Relaxed structures from a DFT study of the aqueous cleavage of the Si-O bond of SiF3-OTi(OH)3 (a cluster model of a silicate of Ti) by acid hydrolysis with H3O⁺; 3 further explicit waters

They can include metastable forms and fragments. Learned potentials proposed many of the starting structures.

The reactants' complex (3 F, 12 H, 8 O, 1 Si and 1 Ti atoms, charge +1, singlet), relaxed in B3LYP-D4 in a continuum of water:
25
pbc="F F F"
O -1.321 -2.094 0.442
Ti -1.17 -0.467 -0.313
O -0.608 1.44 -1.229
O -0.068 -1.21 -1.986
O -1.683 0.624 1.155
Si -1.354 1.118 2.608
F -0.837 -0.031 3.581
F -0.228 2.247 2.653
F -2.62 1.756 3.331
O 1.524 2.271 0.231
O -2.651 -0.441 -1.332
O 2.195 -2.21 -0.933
O 0.822 -0.335 0.504
H -0.747 -2.499 1.113
H 0.15 1.908 -0.797
H 0.779 -1.678 -1.763
H 1.466 -0.996 0.154
H -0.574 -1.797 -2.572
H 1.347 2.799 1.027
H -2.917 0.199 -2.012
H 2.224 -3.14 -0.653
H 3.06 -2.031 -1.335
H -0.389 1.386 -2.173
H 1.261 0.549 0.455
H 2.34 2.629 -0.154

The products' complex (3 F, 12 H, 8 O, 1 Si and 1 Ti atoms, charge +1, singlet), relaxed in B3LYP-D4 in a continuum of water:
25
pbc="F F F"
O -0.672 1.573 0.091
Ti 1.2 0.831 -1.194
O -0.103 -0.664 -1.762
O 2.009 2.507 -0.25
O 1.598 -0.266 0.503
Si -1.665 -1.857 1.819
F -1.649 -1.63 0.094
F -1.697 -2.014 3.497
F -3.27 -1.548 1.795
O -0.617 -0.534 1.923
O 0.303 2.105 -2.582
O -1.129 -3.416 1.656
O 2.487 0.44 -2.092
H -0.858 0.922 0.804
H 0.238 -1.401 -2.294
H 1.584 2.864 0.549
H -0.41 -0.273 2.834
H 2.971 2.595 -0.135
H -0.644 2.325 -2.541
H 0.816 -0.474 1.096
H 2.151 -1.061 0.435
H -0.992 -3.706 0.742
H -0.699 -1.046 -1.063
H 0.552 2.062 -3.52
H -1.503 1.666 -0.402

An intermediate (3 F, 12 H, 8 O, 1 Si and 1 Ti atoms, charge +1, singlet), relaxed in B3LYP-D4 in a continuum of water:
25
pbc="F F F"
O -0.809 -0.899 -1.24
Ti 1.052 -0.264 -0.293
O 1.708 -1.628 -1.794
O 1.027 1.133 -1.837
O 0.241 0.944 0.696
Si -0.996 2.051 0.946
F -0.599 3.438 1.702
F -0.603 2.799 -0.573
F -1.343 1.326 2.449
O -2.551 1.769 0.457
O 2.769 -0.076 0.174
O -1.363 -1.407 2.473
O 0.605 -1.829 0.902
H -1.242 -0.276 -1.848
H 2.614 -1.599 -2.142
H 0.884 0.864 -2.76
H -2.757 2.082 -0.436
H 0.417 1.881 -1.627
H 3.547 -0.585 -0.107
H -1.225 -1.742 3.373
H 0.594 -2.731 0.539
H -1.398 -0.428 2.559
H 1.122 -1.889 -2.524
H -0.188 -1.717 1.549
H -1.503 -1.22 -0.64

An intermediate (3 F, 12 H, 8 O, 1 Si and 1 Ti atoms, charge +1, singlet), relaxed in B3LYP-D4 in a continuum of water:
25
pbc="F F F"
O -1.485 -1.348 -0.44
Ti 0.114 -1.029 -0.577
O 0.404 -0.436 -2.524
O 0.813 -1.838 1.21
O 0.315 0.721 0.017
Si -0.569 1.985 0.499
F 0.268 3.146 -0.373
F -0.244 2.704 1.908
F -1.958 2.338 -0.253
O -1.704 0.819 1.59
O 0.874 2.086 -2.914
O -0.236 -0.576 3.317
O 1.151 -2.748 -1.29
H 0.396 -0.059 3.845
H 0.699 2.56 -2.077
H 1.772 -1.949 1.321
H -1.2 0.339 2.31
H -0.718 -1.129 3.955
H -2.099 0.107 1.047
H 0.466 -1.412 2.045
H 0.549 0.553 -2.711
H -0.132 -0.808 -3.243
H 0.294 2.505 -3.569
H 1.208 -2.926 -2.244
H 1.025 -3.604 -0.848

An intermediate (3 F, 12 H, 8 O, 1 Si and 1 Ti atoms, charge +1, singlet), relaxed in B3LYP-D4 in a continuum of water:
25
pbc="F F F"
O 2.165 1.146 -1.4
Ti 0.891 0.088 -0.691
O 2.1 -1.673 -1.205
O -0.498 -1.509 -0.416
O -0.436 1.279 -0.331
Si -1.176 2.208 0.787
F -0.27 3.221 1.669
F -1.646 3.409 -0.256
F -2.706 1.906 1.23
O -0.74 0.915 2.157
O 0.22 -0.307 -2.721
O -2.133 -1.318 1.735
O 1.479 -0.106 1.059
H 2.965 0.878 -1.879
H 2.897 -1.806 -0.666
H -0.132 -2.407 -0.452
H 0.178 0.556 2.011
H -1.115 -1.475 0.363
H 0.341 0.403 -3.373
H -0.679 -0.653 -2.846
H -3.082 -1.23 1.546
H -2.059 -2.035 2.385
H 2.382 -1.752 -2.132
H 2.38 0.155 1.312
H -1.325 0.105 2.114

The products' complex (3 F, 12 H, 8 O, 1 Si and 1 Ti atoms, charge +1, singlet), relaxed in B3LYP-D4 in a continuum of water:
25
pbc="F F F"
O -0.365 1.342 0.255
Ti 0.638 0.548 -1.591
O -0.979 -0.737 -1.625
O 2.014 2.028 -1.052
O 1.596 -0.794 -0.379
Si -1.004 -1.623 2.258
F -0.555 -1.347 3.869
F -1.471 -1.941 0.633
F -1.903 -2.903 2.723
O 0.591 -1.851 1.788
O -0.575 2.031 -2.441
O -1.704 -0.11 2.112
O 1.354 0.175 -3
H -0.909 0.847 0.919
H -1.202 -1.207 -0.778
H 2.146 2.268 -0.12
H 1.236 -1.766 2.507
H 2.881 2.064 -1.489
H -1.393 2.314 -2
H 1.193 -1.197 0.456
H 2.153 -1.472 -0.794
H -1.687 0.416 2.927
H -1.029 -1.389 -2.343
H -0.733 2.05 -3.4
H -0.292 2.256 0.566
